First-principles data

compound & space group & theory & result \\
\hline
KAlTi3O8 & Cm & DFT (r2SCAN) & volumetric mass density 3.83 g/cm³; signed distance to the hull of all other phases (positive above) 24 meV atom⁻¹; cohesive energy 6.37 eV atom⁻¹ \\
TiMo$_{2}$Si$_{6}$ & C222 & DFT (r2SCAN) & volumetric mass density 5.58 g/cm³; signed distance to the hull of all other phases (positive above) 26 meV atom⁻¹; cohesive energy 5.35 eV atom⁻¹; N(E$_{F}$) 0.33 per eV per atom \\